DFT results

## tetragonal Tl$_3$Cr$_4$F$_{13}$ [I4/mmm]
r2SCAN meta-GGA results
E$_f$: -2.57 eV atom⁻¹

## trigonal cesium hexafluoroplatinate(IV) [P$\bar{3}$m1]
r2SCAN meta-GGA results
E$_f$: -2.40 eV atom⁻¹

## tetragonal FeCo$_3$H [I4mm]
r2SCAN meta-GGA results
computed E$_{gap}$: 0.00 eV

## hexagonal CsAgO [P$\bar{6}$m2]
r2SCAN meta-GGA results
volumetric mass density: 5.25 g/cm3
atomisation energy per atom: 2.82 eV atom⁻¹
measured: CsAgO (KAgO type, I-4): density 5.26 g/cm³ (X-ray density)